Computed values

r²SCAN gives the HfNi₄P₂(111) surface (space group P4₂/mnm, #136) (no spin) a work function of 4.2 eV.
HSE06 predicts that CrSF (space group Pmmn, #59) has a calculated minimum vertical gap between the valence and conduction bands of 1.58 eV.
r2SCAN+U gives stibivanite-2O (VSb₂O₅) an elastic shear modulus of 25 GPa and an elastic modulus of 57 GPa.
r2SCAN, from the Fermi surface gives Y₂Si₃ (space group Imm2, #44) a mean plasma frequency of 2.48 eV.